Crystal & Symmetry & System & Method & Remark & Result \\
\hline
CuPd5 & R32 & - & PBEsol+DMFT & - & maximum dynamically screened moment of a d shell in the paramagnetic state 0.125 μ_B; largest unscreened (instantaneous) d-shell local moment 0.701 μ_B; quasiparticle mass enhancement 1.207 \\
MoTe$_{6}$V$_{2}$ & P$\bar{1}$, triclinic & - & PBEsol+DMFT & - & maximum dynamically screened moment of a d shell in the paramagnetic state 1.088 μ_B; largest unscreened (instantaneous) d-shell local moment 2.175 μ_B; quasiparticle mass enhancement 1.817 \\
S$_{2}$TaTe$_{2}$Ti & P3m1, trigonal & - & PBEsol+DMFT & - & maximum dynamically screened moment of a d shell in the paramagnetic state 0.133 μ_B; largest unscreened (instantaneous) d-shell local moment 1.517 μ_B; quasiparticle mass enhancement 1.071 \\
Fe3CuSi4 & R3 & - & PBEsol+DMFT & - & maximum dynamically screened moment of a d shell in the paramagnetic state 0.319 μ_B; largest unscreened (instantaneous) d-shell local moment 1.613 μ_B; quasiparticle mass enhancement 1.422 \\
GeNb & Immm, orthorhombic & uniaxial strain ∥ [100]: -0.75% & PBEsol+DMFT & - & maximum dynamically screened moment of a d shell in the paramagnetic state 0.081 μ_B; largest unscreened (instantaneous) d-shell local moment 1.741 μ_B; quasiparticle mass enhancement 1.105 \\
CuMn$_{2}$Rh$_{5}$ & I4/mmm, tetragonal & - & PBEsol+DMFT & not the ground state & maximum dynamically screened moment of a d shell in the paramagnetic state 3.302 μ_B; largest unscreened (instantaneous) d-shell local moment 3.546 μ_B \\
AlB$_{2}$Mn$_{2}$ MAB phase & Cmmm, orthorhombic & ε$_{biax}$ = -1.2% in the (100) plane & PBEsol+DMFT & - & maximum dynamically screened moment of a d shell in the paramagnetic state 0.395 μ_B; largest unscreened (instantaneous) d-shell local moment 1.837 μ_B; quasiparticle mass enhancement 1.544 \\
AuNb & P4/mmm, tetragonal & ε$_{biax}$ = +1% in the (001) plane & PBEsol+DMFT & - & maximum dynamically screened moment of a d shell in the paramagnetic state 0.143 μ_B; largest unscreened (instantaneous) d-shell local moment 1.764 μ_B; quasiparticle mass enhancement 1.132 \\
In$_{3}$Ni$_{4}$ & I4/mmm, tetragonal & - & PBEsol+DMFT & - & maximum dynamically screened moment of a d shell in the paramagnetic state 0.125 μ_B; largest unscreened (instantaneous) d-shell local moment 0.972 μ_B; quasiparticle mass enhancement 1.523 \\
LaFeIrSi2 & I-4m2 & - & PBEsol+DMFT & - & maximum dynamically screened moment of a d shell in the paramagnetic state 0.291 μ_B; largest unscreened (instantaneous) d-shell local moment 1.729 μ_B; quasiparticle mass enhancement 1.236 \\
Fe5PtPdNi & Amm2 & - & PBEsol+DMFT & - & maximum dynamically screened moment of a d shell in the paramagnetic state 2.244 μ_B; largest unscreened (instantaneous) d-shell local moment 2.606 μ_B \\
CrMn & P4/nmm, tetragonal & - & PBEsol+DMFT & - & maximum dynamically screened moment of a d shell in the paramagnetic state 0.513 μ_B; largest unscreened (instantaneous) d-shell local moment 2.042 μ_B; quasiparticle mass enhancement 1.494 \\
Mo$_{2}$Ta & Fd$\bar{3}$m, cubic & - & PBEsol+DMFT & - & maximum dynamically screened moment of a d shell in the paramagnetic state 0.106 μ_B; largest unscreened (instantaneous) d-shell local moment 1.751 μ_B; quasiparticle mass enhancement 1.067 \\
Zr2TiSe3Te3 & P3m1 & - & PBEsol+DMFT & - & maximum dynamically screened moment of a d shell in the paramagnetic state 0.071 μ_B; largest unscreened (instantaneous) d-shell local moment 1.522 μ_B; quasiparticle mass enhancement 1.074 \\
Ga$_{3}$LaNi & I4mm, tetragonal & uniaxial strain ∥ [001]: +0.75% & PBEsol+DMFT & - & maximum dynamically screened moment of a d shell in the paramagnetic state 0.055 μ_B; largest unscreened (instantaneous) d-shell local moment 0.984 μ_B; quasiparticle mass enhancement 1.093 \\
FeCo4Ga3 & R-3m & -3% biaxial strain in the (0001) plane & PBEsol+DMFT & - & maximum dynamically screened moment of a d shell in the paramagnetic state 2.494 μ_B; largest unscreened (instantaneous) d-shell local moment 2.717 μ_B \\
Nb$_{4}$O$_{5}$ & P4$_{2}$/nmc, tetragonal & ε$_{biax}$ = -1.6% in the (110) plane & PBEsol+DMFT & - & maximum dynamically screened moment of a d shell in the paramagnetic state 0.069 μ_B; largest unscreened (instantaneous) d-shell local moment 1.575 μ_B; quasiparticle mass enhancement 1.131 \\
FeGaMn$_{2}$N & P4/mmm, tetragonal & - & PBEsol+DMFT & - & maximum dynamically screened moment of a d shell in the paramagnetic state 2.903 μ_B; largest unscreened (instantaneous) d-shell local moment 3.244 μ_B \\
AlMn$_{5}$Si$_{4}$ & P4/mmm, tetragonal & - & PBEsol+DMFT & - & maximum dynamically screened moment of a d shell in the paramagnetic state 2.059 μ_B; largest unscreened (instantaneous) d-shell local moment 2.649 μ_B \\
Nb6GaSn & Pm-3 & on the lattice of Nb6GaGe & PBEsol+DMFT & - & maximum dynamically screened moment of a d shell in the paramagnetic state 0.170 μ_B; largest unscreened (instantaneous) d-shell local moment 1.733 μ_B; quasiparticle mass enhancement 1.127 \\
CCrN$_{2}$V$_{2}$ & I4/mmm, tetragonal & fixed CrNb$_{2}$CN$_{2}$ cell & PBEsol+DMFT & - & maximum dynamically screened moment of a d shell in the paramagnetic state 1.720 μ_B; largest unscreened (instantaneous) d-shell local moment 2.445 μ_B \\
HfRhCoGa & F-43m & - & PBEsol+DMFT & - & maximum dynamically screened moment of a d shell in the paramagnetic state 0.576 μ_B; largest unscreened (instantaneous) d-shell local moment 1.483 μ_B; quasiparticle mass enhancement 1.772 \\
CCrN$_{2}$W$_{2}$ & I4/mmm, tetragonal & - & PBEsol+DMFT & - & maximum dynamically screened moment of a d shell in the paramagnetic state 0.632 μ_B; largest unscreened (instantaneous) d-shell local moment 2.041 μ_B; quasiparticle mass enhancement 1.345 \\
CoFe$_{4}$NiPt$_{6}$ & P4/mmm, tetragonal & - & PBEsol+DMFT & - & maximum dynamically screened moment of a d shell in the paramagnetic state 2.563 μ_B; largest unscreened (instantaneous) d-shell local moment 2.807 μ_B \\